{"formula": "Al₇Cu₄Ru", "sg": "R3̄m", "case": "compare: mixture", "xc": "RPBE", "volume in RPBE [Å³ per atom]": 15.10, "formation energy in RPBE [eV per atom]": -0.278}
{"formula": "K2W4O13", "sg": "C2", "xc": "r²SCAN", "volume [Å³ per atom]": 15.4}